[hybrid DFT (HSE06)] 4H-silicon carbide, pair made of substitutional vanadium on the silicon site and substitutional fluorine on the carbon site, 4H polytype, charge +1, spin 3/2, on the hexagonal site of C and the quasi-cubic site of Si, about C1 symmetry, nucleus: Si with 4 C at 1.85 to 1.89 Å, 3.16 Å from the atom with the most spin (remark: this charge is never the stable one; a state with opposed spins is lower; the ground state is unsure; the isotropic part lacks core polarization): ²⁹Si isotropic hyperfine coupling constant = -10.6 MHz, axial component b of the ²⁹Si hyperfine tensor (A∥ = a + 2b) = -0.73 MHz